Task: estimate the rSCAN result for rhombohedral lithium gallium sulfide (LiGaS2) [R3m].
Answer: ΔH_f -1.08 eV atom⁻¹

Q: What does DFT (LDA) give for a two-dimensional (2D) nanosheet of Sc4SeTe2S3 (remark: doubtful: it includes the strain energy of another functional's geometry)?
A: The ΔH_f is -1.54 eV atom⁻¹.

Q: What does PET-OMAD-S (machine-learned potential) give for orthorhombic HfTi2Ta2NbN6 [Pmm2]?
A: The ΔH_f is -1.56 eV atom⁻¹.

Q: What does DFT (LDA) give for hexagonal molybdenum monoarsenide (MoAs) [P63/mmc] (remark: doubtful: it includes the strain energy of another functional's geometry)?
A: The ΔH_f is -0.27 eV atom⁻¹.

Q: What does DFT-PBE give for rhombohedral InGaO3 [R3c] (remark: doubtful: it includes the strain energy of another functional's geometry)?
A: The ΔH_f is -1.60 eV atom⁻¹.

Task: estimate the revPBE result for rhombohedral ordered Ge1.5Si1.5N4 [R-3m].
Answer: ΔH_f -0.31 eV atom⁻¹

Q: What does DFT-r2SCAN give for orthorhombic ordered Ta0.25Nb0.75N [Pmm2]?
A: The ΔH_f is -1.34 eV atom⁻¹.

Q: What does PET-OMat-S (machine-learned potential) give for tetragonal YMnAl [P4/nmm]?
A: The ΔH_f is -0.21 eV atom⁻¹.